Simulation summary

compound & space group & functional & volume [Å³/atom] \\
\hline
FeAl2 & Fddd & r2SCAN meta-GGA & 14.2 \\
MgGe2Se5 & I4/mmm & r2SCAN+rVV10 & 21.5 \\
orthorhombic Sr15Ni5O24 & Pmmm & r2SCAN meta-GGA & 14.0 \\
orthorhombic TaCoSi2 & Pnma & r2SCAN meta-GGA & 12.8 \\